First-principles data

Formula & Space group & Functional & In–neighbour distance averaged over the 6 closest atoms [angstrom] \\
\hline
SrScInO$_{4}$ & Cmc2$_{1}$, no. 36 & r2SCAN & 2.216 \\
thortveitite-type indium germanate & C2/m, no. 12 & r2SCAN & 2.178 \\